Computed values

compound & symmetry & case & method & result \\
\hline
CdSe4Sn3 & P4/mmm, no. 123 & +3% shear strain between [100] and [001] & hybrid DFT (HSE06) & electronic density of states near the Fermi level (within about 0.2 eV) 0.047 states/eV per atom; E_strain 1.357 meV per atom; shear stress component 0.547 GPa \\
O3SnZn & Amm2, no. 38 & - & MACE-MPA-0+D3(BJ) (machine-learned potential) & cell volume per atom 16.9 Å³ per atom \\